{"compound": "tetragonal ordered Ga0.5Al0.5Sb", "space_group": "#115", "system": "Co_Al, atomically ordered alloy", "method": "DFT-HSE06", "distance from the Co atom to its nearest neighbour, Sb (charge 0) [Å]": 2.59, "displacement of the Co atom from the lattice site (charge 0) [Å]": 0.01, "distance from the Co atom to its nearest neighbour, Sb (charge -1) [Å]": 2.59, "displacement of the Co atom from the lattice site (charge -1) [Å]": 0.01}